Calculated properties

According to r2SCAN meta-GGA, Zr4Co2Cd2In3 (P2/m) has a formation energy of -0.32 eV/atom. At the r2SCAN meta-GGA level, Y10Ge3Si3 (P-62m) shows a formation energy of -0.86 eV/atom.